Computed values

[LDA+SOC] intermetallic Ta2Rh3 in I4/mmm, no. 139: DOS within ~0.2 eV of E_F = 0.667 states/eV per atom